Calculated properties

## tetragonal YSc2InN4 in P4mm, #99
PET-MAD-S 1.6 (machine-learned potential) results
average volume per atom: 12.6 Å3/atom

## LaCuS2 in P21/c, +2% uniaxial strain along [010], other dimensions held
DFT-PBEsol results
hole effective mass (harmonic mean over directions): 0.456 m0
strain energy Es: 3.539 meV/atom
uniaxial stress (tension positive): 2.914 GPa

## monoclinic ordered Hf0.75Zr0.25Se2 in C2/m, #12, +1% biaxial strain in the (100) plane
DFT-PBE results
hole effective mass (harmonic mean over directions): 0.515 m0

## Sr2TiRuO6 in P4/mmm
DFT-r2SCAN results
unit-cell parameter a: 5.577 Å
c-axis lattice parameter: 3.861 Å
volumetric mass density: 5.811 g/cm3
average distance from each atom to its closest neighbor: 2.104 Å

## orthorhombic SnSi5C4Ge2 in Pmm2, #25
GFN1-xTB (tight binding) results
lowest ω_opt(Γ) (< 0 if imaginary): 69.85 cm⁻¹

## ordered InTe0.5Se0.5, two-dimensional (2D) nanosheet
DFT-r2SCAN results
remark: without LO-TO splitting
highest-frequency Γ mode without LO–TO splitting: 213 cm⁻¹

## trigonal Cd3SeTe2 in P3m1, #156, at 6 GPa
GW (G0W0 from PBE) results
theoretical band gap: 1.13 eV

## monoclinic In4BSb5 in Cm, #8
PET-OMat-S (machine-learned potential) results
Debye temperature from elastic constants: 208.5 K

## orthorhombic Li2AgSb in Cmcm, #63
HSE06@PBE results
theoretical band gap: 0.58 eV

## rhombohedral AlB2N3 in R32, #155, at 2 GPa
rVV10 results
average volume per atom: 9.9 Å3/atom

## tetragonal ordered Ba0.5Sr0.5F2 in P4/nmm, #129
DFT-PBE results
remark: doubtful: it includes the strain energy of another functional's geometry
formation energy: -3.90 eV per atom

## tetragonal Sc2InAlN4 in I-4m2, #119
PBE0 results
theoretical minimum direct energy gap: 3.520 eV